DFT results

According to GFN1-xTB (tight binding), Ge has a HV (empirical estimate) of 5.024 GPa, a speed of sound (longitudinal, polycrystalline) of 4.796 km s⁻¹, a polycrystalline transverse sound velocity of 2.593 km s⁻¹ and a θD from the mean sound velocity of 297.2 K. When it is measured, the Vickers hardness is 780 kgf/mm² (diamond), the longitudinal speed of sound is 5.4 km/s (low frequency), the transverse speed of sound is 3.26 km/s and the Debye temperature is 374 K.

According to GGA-PBEsol, B₅P₂AsSb₂ [P1, no. 1] (P1 order with 56% unlike pairs) has a HV (empirical estimate) of 17.98 GPa, a speed of sound (longitudinal, polycrystalline) of 7.599 km s⁻¹, a polycrystalline transverse sound velocity of 4.841 km s⁻¹ and a θD from the mean sound velocity of 654.3 K.

At the PET-OMat-S (machine-learned potential) level, AlSb [Pa3̄, no. 205] shows a HV (empirical estimate) of 3.601 GPa, a speed of sound (longitudinal, polycrystalline) of 4.146 km s⁻¹, a polycrystalline transverse sound velocity of 2.303 km s⁻¹ and a θD from the mean sound velocity of 253.1 K. As measured, AlSb (F-43m) has a longitudinal speed of sound of 4.91 km/s and a transverse speed of sound of 2.84 km/s. As measured, AlSb (sphalerite, F-43m) has a microindentation hardness of 400 kgf/mm² (50 g load). As measured, AlSb (zincblende, F-43m) has a Debye temperature of 292 K (300 K).

At the PET-OMAD-S (machine-learned potential) level, Ga₄As₃Sb [P4̄3m, no. 215] shows a HV (empirical estimate) of 5.350 GPa, a speed of sound (longitudinal, polycrystalline) of 4.464 km s⁻¹, a polycrystalline transverse sound velocity of 2.565 km s⁻¹ and a θD from the mean sound velocity of 293.6 K.

According to PET-OMAD-S (machine-learned potential), GaP [Pa3̄, no. 205] has a HV (empirical estimate) of 8.057 GPa, a speed of sound (longitudinal, polycrystalline) of 5.691 km s⁻¹, a polycrystalline transverse sound velocity of 3.427 km s⁻¹ and a θD from the mean sound velocity of 427.4 K. In experiments on GaP (F-43m), the longitudinal speed of sound is 6.33 km/s and the transverse speed of sound is 3.75 km/s. In experiments on GaP (sphalerite, F-43m), the Vickers hardness is 940 kgf/mm² (50 g load, square pyramid) and the Debye temperature is 446 K.